Simulation summary

| Formula | Symmetry | Functional | Result |
|---|---|---|---|
| Fe2SiS4 | Pnma | r²SCAN | magnetic moment 0.00 μB/atom |
| SiSeS | P21/c, No. 14 | r2SCAN+rVV10 | r²SCAN fraction of the positive part of CTE(300 K) compensated by modes with γi < 0 0.00 % |
| LiHgVO4 | P-421m, No. 113 | r2SCAN+rVV10 | shear modulus of elasticity 23 GPa; Young's modulus E 61 GPa |
| Sm2NiAs2 | P63/mmc, No. 194 | r²SCAN | D_calc 7.77 g/cm^3; decomposition energy (negative if stable) 34 meV atom⁻¹; density of states at the Fermi energy 0.25 per eV per atom |
| Ti4SnSi3 | P21/m, No. 11 | r²SCAN | D_calc 5.07 g/cm^3; decomposition energy (negative if stable) 138 meV atom⁻¹; cohesive energy 5.08 eV/atom; density of states at the Fermi energy 0.30 per eV per atom |
| Fe7Co2 | P-3m1, No. 164 | r2SCAN, for the best-conducting or the mean polarisation | lowest plasmon energy ħω_p (highest-conductivity or averaged polarization) 7.06 eV |
| HgSnS | P21/m, No. 11 | HSE06 | magnetic moment 0.00 μB/atom |
| RbAu3Cd5 (023) surface | Cmcm, No. 63 | r²SCAN | work function 3.39 eV |